{"compound": "interstitial H in amorphous In-Ga-Mg oxide (In:Ga:Mg = 1:1:1)", "system": "154-atom sample no. 1", "method": "HISS", "remark": "a learned potential made the glass; not checked against measurements; corrected for the glass's own relaxation", "+1/-1 charge-state transition level measured downward from the CBM (each charge at its preferred site, non-hydride configurations excluded at -1) [eV]": -0.43, "depth of the thermodynamic transition level ε(+1/-1) below the CBM, using the most stable site for each charge [eV]": 0.10}
{"compound": "substitutional Cl at the O site in a-InGaZnO with In:Ga:Zn = 2:1:2", "system": "where the host O had one 1.98 Å bond to Zn and two bonds to In of 2.08 and 2.09 Å", "method": "HISS", "remark": "a learned potential made the glass; not checked against measurements; one site in one model; one of its charges may have a lower form; the ion has left its site, so it's more like an interstitial near a neutral vacancy", "charge-state transition level (+/-) under the CBM [eV]": -0.17}
{"compound": "interstitial O in amorphous InGaZnO4", "system": "at a site where it rests at charge 0 as a peroxide ion, with O bonded to Ga at 2.04 Å, Zn at 2.16 Å, In at 2.27 Å, and O bonded to Ga at 2.06 Å, Ga at 2.15 Å, In at 2.42 Å", "method": "HSE", "remark": "a learned potential made the glass; not checked against measurements, and a related check on crystals missed; the RPA puts such levels lower in energy; one site in one model; includes a lasting rearrangement of the glass", "charge-state transition level (0/2-) under the CBM [eV]": 0.99}
{"compound": "O vacancy in amorphous In–Ge–O with a cation ratio In:Ge of 5:1", "system": "averaged over 5 O sites, each coordinated by 3 In", "method": "HSE", "remark": "a learned potential made the glass; not checked against measurements; the RPA puts such levels lower in energy; some of its traps are shallow in r2SCAN, and may ionise in a larger cell; leaves out sites that trap nothing; at some sites another trap is over 1 eV lower", "ε(+2/0) below the CBM, with both charge states at the same site [eV]": -0.23}
{"compound": "hydrogen interstitial (H_i) in amorphous In-Si oxide with In:Si = 5:1", "system": "sample-averaged", "method": "HISS", "remark": "a learned potential made the glass; not checked against measurements; some of its traps are shallow in r2SCAN, and may ionise in a larger cell", "depth of the thermodynamic transition level ε(+1/-1) below the CBM, using the most stable site for each charge [eV]": -0.29}
{"compound": "oxygen interstitial (O_i) in amorphous Ga-Zn oxide with Ga:Zn = 1:2", "system": "site whose relaxed q = 0 state is a peroxy group, bonds in Å: first O to Ga 1.86 and Zn 2.09, second O to Zn 1.91 and 2.12", "method": "r²SCAN", "remark": "a learned potential made the glass; not checked against measurements, and a related check on crystals missed; a single hole may be bound too weakly; one site in one model; includes a lasting rearrangement of the glass; a lower form of another sort isn't counted", "charge-state transition level (0/-) under the CBM [eV]": 1.00, "charge-state transition level (-/2-) under the CBM [eV]": 1.35, "charge-state transition level (0/-) referenced to the VBM [eV]": 0.56, "charge-state transition level (-/2-) referenced to the VBM [eV]": 0.20}
{"compound": "interstitial hydrogen in amorphous indium tin zinc oxide (In:Sn:Zn = 4:1:1)", "system": "number of atoms: 150, sample index: 6", "method": "DD-PBE0", "remark": "a learned potential made the glass; not checked against measurements", "+1/-1 charge-state transition level measured downward from the CBM (each charge at its preferred site, non-hydride configurations excluded at -1) [eV]": -1.22, "depth of the thermodynamic transition level ε(+1/-1) below the CBM, using the most stable site for each charge [eV]": -0.71}
{"compound": "Ru-for-N substitution in a suspended h-BN monolayer", "method": "r2SCAN+rVV10", "remark": "the conduction band edge is a weakly bound state; such values missed their lab check", "charge-state transition level (+/0) under the CBM [eV]": 4.90, "charge-state transition level (0/-) under the CBM [eV]": 2.00}
{"compound": "interstitial oxygen in amorphous indium gallium zinc oxide (In:Ga:Zn = 3:1:1)", "system": "site hosting a peroxo group at net defect charge 0, with Zn–O (1.97 Å) and Ga–O (2.04 Å) bonds to one atom and two In–O bonds (2.09, 2.19 Å) to the other", "method": "DD-PBE0", "remark": "a learned potential made the glass; not checked against measurements, and a related check on crystals missed; a single hole may be bound too weakly; one site in one model; includes a lasting rearrangement of the glass", "charge-state transition level (0/-) under the CBM [eV]": 0.02}
{"compound": "oxygen interstitial (O_i) in amorphous Ga-Zn oxide with Ga:Zn = 5:1", "system": "where the defect of charge 0 is a peroxide species, each O coordinated to Ga and Zn, the first at 1.98 and 2.02 Å, the second at 1.89 and 2.06 Å, respectively", "method": "HISS", "remark": "a learned potential made the glass; not checked against measurements, and a related check on crystals missed; a single hole may be bound too weakly; one site in one model; includes a lasting rearrangement of the glass", "charge-state transition level (0/-) under the CBM [eV]": 1.44, "charge-state transition level (0/-) referenced to the VBM [eV]": 3.00}
{"compound": "interstitial O in amorphous In-Ga-Zn oxide (In:Ga:Zn = 3:1:2)", "system": "at a site where it rests at charge 0 as a peroxide ion, with O bonded to Ga at 1.86 Å, In at 2.27 Å, and O bonded to Zn at 2.02 Å, In at 2.32 Å", "method": "HSE", "remark": "a learned potential made the glass; not checked against measurements, and a related check on crystals missed; a single hole may be bound too weakly; one site in one model", "charge-state transition level (0/-) under the CBM [eV]": 0.06, "charge-state transition level (-/2-) under the CBM [eV]": 1.11, "charge-state transition level (-/2-) referenced to the VBM [eV]": 1.20}
{"compound": "chlorine substituting for oxygen in amorphous indium zinc oxide with In:Zn = 2:1", "system": "O site, host bond lengths O–Zn 1.87 Å, O–In 2.04 Å, O–Zn 2.05 Å", "method": "DD-PBE0", "remark": "a learned potential made the glass; not checked against measurements; one site in one model; one of its charges may have a lower form; includes a lasting rearrangement of the glass", "charge-state transition level (+/-) under the CBM [eV]": -0.69}
{"compound": "hydrogen interstitial (H_i) in amorphous In-Mg oxide with In:Mg = 5:1", "system": "number of atoms: 145, sample index: 3", "method": "r²SCAN", "remark": "a learned potential made the glass; not checked against measurements; the RPA puts such levels lower in energy", "+1/-1 charge-state transition level measured downward from the CBM (each charge at its preferred site, non-hydride configurations excluded at -1) [eV]": -1.46}
{"compound": "tetragonal BaTiO3", "system": "tungsten substituting for titanium (W_Ti)", "method": "DD-RSH-CAM", "remark": "the perfect host is probably unstable at 0 K; spin-orbit coupling matters here, and is left out; less sure for a partly filled d or f shell", "charge-state transition level (+/0) under the CBM [eV]": 0.41}
{"compound": "substitutional Cl at the O site in a-InGaZnO with In:Ga:Zn = 4:2:3", "system": "O site, first coordination shell in the undefected structure: 3 In at 2.05, 2.10, 2.11 Å", "method": "DD-PBE0", "remark": "a learned potential made the glass; not checked against measurements; one site in one model; one of its charges may have a lower form; includes a lasting rearrangement of the glass", "charge-state transition level (+/-) under the CBM [eV]": -0.62}
{"compound": "interstitial hydrogen in amorphous indium tin zinc oxide (In:Sn:Zn = 1:1:1)", "system": "number of atoms: 150, sample index: 5", "method": "DD-PBE0", "remark": "a learned potential made the glass; not checked against measurements", "+1/-1 charge-state transition level measured downward from the CBM (each charge at its preferred site, non-hydride configurations excluded at -1) [eV]": -0.72, "depth of the thermodynamic transition level ε(+1/-1) below the CBM, using the most stable site for each charge [eV]": -0.33}
{"compound": "Cl on O's site in amorphous In-Ga oxide (In:Ga = 2:1)", "system": "at an O site originally bonded to Ga at 1.87 Å, Ga at 1.89 Å, In at 2.41 Å, In at 2.47 Å", "method": "HSE", "remark": "a learned potential made the glass; not checked against measurements; one site in one model; one of its charges may have a lower form; includes a lasting rearrangement of the glass", "charge-state transition level (+/-) under the CBM [eV]": -0.88}
{"compound": "self-trapped holes (a peroxide at charge +2) in amorphous In-Ga oxide (In:Ga = 1:5)", "system": "mean across valence-band-edge sites", "method": "HSE06 (relaxed in HSE06)", "remark": "a learned potential made the glass; not checked against measurements, and a related check on crystals missed", "charge-state transition level (2+/0) under the CBM [eV]": 2.14, "charge-state transition level (2+/+) under the CBM [eV]": 1.91, "charge-state transition level (+/0) under the CBM [eV]": 2.36, "charge-state transition level (2+/0) referenced to the VBM [eV]": 1.01, "charge-state transition level (2+/+) referenced to the VBM [eV]": 1.23, "charge-state transition level (+/0) referenced to the VBM [eV]": 0.78}
{"compound": "antiferroelectric PbZrO3", "system": "calcium substituting for lead (Ca_Pb), 4h lattice site, first shell of 8 O atoms, mean neighbour separation 2.73 Å", "method": "HSE", "remark": "a charge may not be stable; the host's gap is unsure; the carriers may be the host's own", "charge-state transition level (0/2-) under the CBM [eV]": 0.18}
{"compound": "orthorhombic Sb2Se3", "space_group": "Pnma, No. 62", "system": "indium substituting for antimony (In_Sb), at the 4c position, 5 × Se at ⟨d⟩ = 2.84 Å", "method": "HSE", "remark": "a charge may not be stable; a lower state may be missing", "charge-state transition level (0/2-) under the CBM [eV]": 0.20}
{"compound": "interstitial hydrogen in amorphous indium silicon zinc oxide (In:Si:Zn = 3:1:2)", "system": "averaged over sites", "method": "DD-PBE0", "remark": "a learned potential made the glass; not checked against measurements; some of its traps are shallow in r2SCAN, and may ionise in a larger cell", "charge-state transition level (+/-) under the CBM [eV]": -0.14, "thermodynamic transition level ε(+1/-1) measured downwards from the CBM, after any downhill hop in each charge state [eV]": -0.13}
{"compound": "hydrogen interstitial (H_i) in amorphous In-Sn oxide with In:Sn = 9:1", "system": "number of atoms: 153, sample index: 4", "method": "r²SCAN", "remark": "a learned potential made the glass; not checked against measurements; the RPA puts such levels lower in energy", "+1/-1 charge-state transition level measured downward from the CBM (each charge at its preferred site, non-hydride configurations excluded at -1) [eV]": -1.45, "depth of the thermodynamic transition level ε(+1/-1) below the CBM, using the most stable site for each charge [eV]": -1.25}
{"compound": "fluorine substituting for oxygen in amorphous gallium zinc oxide with Ga:Zn = 2:1", "system": "at an O site with original bond lengths of 1.80 and 1.84 Å (Ga–O) and 2.13 Å (Zn–O)", "method": "HSE06 (relaxed in HSE06)", "remark": "a learned potential made the glass; not checked against measurements; one site in one model; one of its charges may have a lower form; the ion has left its site, so it's more like an interstitial near a neutral vacancy", "charge-state transition level (+/-) under the CBM [eV]": -0.15}
{"compound": "interstitial oxygen in amorphous indium gallium zinc oxide (In:Ga:Zn = 1:4:1)", "system": "site hosting a peroxo group at defect charge 0, one O having Ga and In neighbors at 1.94 and 2.22 Å respectively, its partner two Ga at 1.93 and 2.27 Å", "method": "r²SCAN", "remark": "a learned potential made the glass; not checked against measurements, and a related check on crystals missed; a single hole may be bound too weakly; one site in one model; a lower form of another sort isn't counted", "charge-state transition level (0/-) under the CBM [eV]": 1.22, "charge-state transition level (-/2-) under the CBM [eV]": 1.61, "charge-state transition level (0/-) referenced to the VBM [eV]": 0.72, "charge-state transition level (-/2-) referenced to the VBM [eV]": 0.34}
{"compound": "nitrogen substituting for oxygen in amorphous gallium zinc oxide with Ga:Zn = 1:1", "system": "on a fourfold-coordinated O site with Ga (1.85, 1.89 Å) and Zn (2.12, 2.25 Å) neighbors in the defect-free host", "method": "HSE", "remark": "a learned potential made the glass; not checked against measurements, and a related check on crystals missed; the RPA puts such levels lower in energy; one site in one model", "charge-state transition level (+/-) under the CBM [eV]": 1.57}
{"compound": "interstitial oxygen in amorphous indium gallium zinc oxide (In:Ga:Zn = 2:3:1)", "system": "site that relaxes to a peroxide ion in charge state 0, with one O bonded to Ga at 1.90 Å and In at 2.16 Å and the second O to Ga at 1.94 Å and Zn at 2.18 Å", "method": "HISS", "remark": "a learned potential made the glass; not checked against measurements, and a related check on crystals missed; a single hole may be bound too weakly; one site in one model; includes a lasting rearrangement of the glass", "charge-state transition level (0/-) under the CBM [eV]": 1.21, "charge-state transition level (-/2-) under the CBM [eV]": 2.38, "charge-state transition level (0/-) referenced to the VBM [eV]": 2.36, "charge-state transition level (-/2-) referenced to the VBM [eV]": 1.19}
{"compound": "hydrogen interstitial (H_i) in amorphous In-Ti oxide with In:Ti = 5:1", "system": "sample-averaged", "method": "DD-PBE0", "remark": "a learned potential made the glass; not checked against measurements; single trapped electrons weren't searched, and may be lower in hybrids", "+1/-1 charge-state transition level measured downward from the CBM (each charge at its preferred site, non-hydride configurations excluded at -1) [eV]": -0.61, "depth of the thermodynamic transition level ε(+1/-1) below the CBM, using the most stable site for each charge [eV]": -0.21}
{"compound": "ferroelectric LiNbO3", "space_group": "R3c", "system": "interstitial W", "method": "DD-RSH-CAM", "remark": "a lower state may be missing; spin-orbit coupling matters here, and is left out; less sure for a partly filled d or f shell; the guest may have taken a host atom's site; this method missed its lab check", "charge-state transition level (+/0) under the CBM [eV]": 1.22}
{"compound": "interstitial oxygen in amorphous indium gallium zinc oxide (In:Ga:Zn = 4:1:1)", "system": "at a site where it rests at charge 0 as a peroxide ion, with O bonded to Zn at 2.08 Å, In at 2.16 Å, and O bonded to In at 2.18 Å, In at 2.31 Å, Zn at 2.36 Å", "method": "HSE", "remark": "a learned potential made the glass; not checked against measurements, and a related check on crystals missed; a single hole may be bound too weakly; one site in one model", "charge-state transition level (-/2-) under the CBM [eV]": 1.06, "charge-state transition level (-/2-) referenced to the VBM [eV]": 1.14}